Compound	Space group	System	Theory	Remark	Result
aqueous cleavage of the Si-Si bond of Si(OH)F-Si on an edge of a ten-atom silicon cage capped with H, as on a (100) face (a cluster model of silicon), by HF with H₃O⁺	-	microsolvated by 3 additional H2O, c(preassociated etchant) = 1 mol/L, associative path	ωB97M-V/C-PCM//B3LYP-D4	this method missed its lab check	effective activation Gibbs energy at 25 °C (maximum rise above the lowest preceding minimum, reactants included) 104.3 kJ/mol; lg(k/s⁻¹) per bond from Eyring theory at 25 °C and c(preassociated etchant) = 1 mol/L -5.5
a Si vacancy near the interface of Si2N2O on Si(001)	-	7.8 Å into the Si from interface 1, at a site bonded to 4 Si	HSE06	one site in one model; a nearby site is lower; a lower state of another sort isn't counted; this method missed its lab check	defect level for the vertical transition from charge 0 to -1, measured from the silicon valence band edge 1.09 eV; relaxation energy after the vertical transition from charge 0 to -1 0.32 eV; defect level for the vertical transition from charge -1 to 0, measured from the silicon valence band edge 0.40 eV; relaxation energy after the vertical transition from charge -1 to 0 0.37 eV; ΔQ = (Σ mi ΔR_i²)^½ between charge states 0 and -1 7.3 amu^½ Å
Pca2_1 Hf₀.₅Zr₀.₅O₂(111) ferroelectric capacitor with Rh(111) electrodes under short-circuit boundary conditions	-	6 cation planes thick, ordered alloy, fcc Rh strained to fit the film, abrupt single-domain model, polarization counted from cubic fluorite, with 1/2 N added for each outermost cation at its top interface, polarized away from the top interface	PBEsol with a finer k-mesh on r2SCAN+rVV10 geometries	not checked against measurements; includes any change in the interface's reconstruction	uncorrected N incorporation energy at the stoichiometric interface, referenced to N₂ at 0 K -0.07 eV per N added
breaking of the Al-As bond in a cluster model of AlAs, Al(OH)₂(H₂O)-AsH₂, on reaction with HCl in the aqueous phase	-	direct mechanism with no adduct intermediate, 3 additional explicit waters, preformed etchant complex at 1 mol/L	LC-ωPBE-D3(BJ)/SMD//B3LYP-D4	this method missed its lab check; the change with temperature is unreliable; the metal has fewer neighbors than in many solids, so may react far more easily than its film; the metal may hold too few waters; ωB97M-V's barriers on metals are below measured ones	lg(k/s⁻¹) per bond from Eyring theory at 80 °C and c(preassociated etchant) = 1 mol/L 6.0
single Al atom adsorbed on monolayer WSe₂	-	-	rev-vdW-DF2	the same calculation in r2SCAN+rVV10 missed its lab check on barriers; the program warned about an electronic state	activation energy for adatom hopping along the easiest direction 0.172 eV
(100)-oriented HfF₄ surface	-	ligand transfer F* + HBr → Br* + HF, which hands Br to a top Hf atom (originally bonded to 6 F), A = 1.52 nm² per surface cell	transition-state theory on ωB97M-V//r2SCAN+rVV10	r2SCAN+rVV10 missed its lab check on barriers; a lower path may exist; the products lie above the transition state	log10 of the reaction rate per free site (s⁻¹) from the gas at 1 Torr and 150 °C 1.5; log10 of the reaction rate per free site (s⁻¹) from the gas at 1 Torr and 250 °C 1.6; log10 of the reaction rate per free site (s⁻¹) from the gas at 1 Torr and 350 °C 1.7; lg(k/s⁻¹) at 150 °C, reactant already adsorbed 5.1; lg(k/s⁻¹) at 250 °C, reactant already adsorbed 6.6; lg(k/s⁻¹) at 350 °C, reactant already adsorbed 7.6
hydroxylated hexagonal La2O3(0001), with 10.0 OH per nm²	-	C atom (in C4H12N2Ti; bonded to 3 H and N; one of 4 alike) of the adsorbed product of the step O-H* + O-Ti(NMe2)3* → (O)2Ti(NMe2)2* + HNMe2 (earlier: Ti(NMe2)4 binds at O-H and loses NMe2 as HNMe2), coverage 0.83 per nm²	r2SCAN on r2SCAN+rVV10 geometries	one of several forms of this termination; the surface is metastable, as it has a lower form; the product may have lower forms	ground-state Bader charge of C 0.39 e; initial-state ΔBE(C 1s) range across like atoms (max − min) 0.11 eV
amorphous In-Ga-Zn oxide (In:Ga:Zn = 1:3:6)	-	O atom (bonded to 1 In, 1 Ga and 2 Zn; 3.69 Å from the defect) at interstitial H (charge +1; as a hydroxyl; nearest metals Ga at 2.4 Å, Ga at 2.5 Å, Zn at 2.6 Å, Zn at 2.7 Å and Ga at 2.9 Å)	LAK on r2SCAN geometries	such values missed their lab check; a learned potential made the glass	¹⁷O NMR quadrupolar coupling parameter C_Q 4.51 MHz
gas-phase ion-pair formation e⁻ + NiMe2(tmeda) → NiMe(tmeda)⁺ + CH3⁻ + e⁻	-	tmeda: tetramethylethylenediamine	B2GP-PLYP-D3(BJ)//ωB97X-D3(BJ)	not checked against measurements	thermochemical reaction threshold ΔE(0 K) 7.66 eV
Si₂H₆* → 2 SiH₃* step on the Si-terminated CoSi₂(111) surface at a precoverage of 6.3 CH₂CHCH₂ per nm²	-	lateral cell area: 1.12 nm²	rev-vdW-DF2	this method missed its lab check on clean surfaces' barriers; the surface itself rearranges; the search may have missed a lower arrangement of the layer; no saddle, and the path may rise further	barrier along the proposed path, relative to the adsorbed reactant 2.88 eV; E_max of the proposed path vs. gas-phase reactant 2.51 eV
TiO₂(101) (anatase, clean surface)	-	ordered monolayer of C6H6O (R-OH → RO* + H*, R = phenyl, H* on a surface anion)	optB88-vdW on rev-vdW-DF2 geometries	this kind of calculation missed its lab check	packing density with the lowest energy per molecule among 2.58, 3.45 and 5.17 3.45 molecules/nm²
reaction in which HF₂⁻, accompanied by NH₄⁺, splits the Si–N bond of the silicon nitride model fragment Si(NH₂)F₂-N(SiH₃)₂ in an aqueous medium	-	microsolvated by 3 additional H2O, c(preassociated etchant) = 1 mol/L, associative path	PBE0-D3(BJ)/SMD//B3LYP-D4	this method missed its lab check	ΔG(INT4) vs. separated reactants (adduct, 25 °C) -35.7 kJ/mol; G(TS5, Si–N cleavage) − G(separated reactants) at 25 °C -22.6 kJ/mol; Gibbs free energy of the product complex relative to the separated reactants at 25 °C -92.4 kJ/mol
elementary step CH₃OH* → CH₂OH* + H* on Ir(211) precovered with 1.6 cyclopentadienyl groups per nm²	-	lateral cell area: 1.82 nm²	r2SCAN+rVV10//rev-vdW-DF2	the same calculation in rev-vdW-DF2 missed its lab check on clean surfaces' barriers; the clean surface's cell may differ in width	TS energy shift, covered minus clean surface, gas-referenced 0.21 eV
isolated Cu adatom on Ta(110) whose top layer contains Mg at a fraction of 1/4	-	-	r2SCAN+rVV10	not checked against measurements; the added element's arrangement is assumed	Ea for exchange with a surface atom 1.005 eV
β-Si₃N₄(0001) (NH₂: 6.0 nm⁻², NH: 6.0 nm⁻²)	-	etch step (*N)2(*NH)SiCl + Cl2(g) → (*N)(*NH)SiCl2 + *NCl (Cl2 breaking the Si-N back bond (to *N)), 1.50 nm² slab model	HSE06-D3(BJ)//r2SCAN+rVV10 with a ωB97M-V cluster correction	not checked against measurements	adsorption energy ΔE_ads of the unreacted species (more negative = more strongly bound) -0.49 eV; energy change on forming the product from the separated reactants 3.02 eV
ordered In₀.₂₅Al₀.₇₅As	P4̄3m, No. 215	rhodium at the aluminum position, alloy with ordered site occupancies	r2SCAN with HSE06 band edges	-	most positive stable charge 2 e; lowest thermodynamically stable charge state -2 e